First-principles data

Task: estimate the PBEsol result for rhombohedral Zn3S2Se (R3m) (biaxially strained by +1.5% in the (0001) plane).
Answer: calculated E_g 1.5 eV

Q: What does HSE06 give for tetragonal MgHgTe2 (P-4m2)?
A: The calculated E_g is 1.4 eV.

Task: estimate the AM05 result for cubic Mg3HgTe4 (P-43m) (+1.5% uniaxial strain parallel to [001]).
Answer: calculated E_g 1.5 eV

Q: What does HSE06 give for tetragonal K3O4F (I4/mmm)?
A: The calculated E_g is 0.0 eV.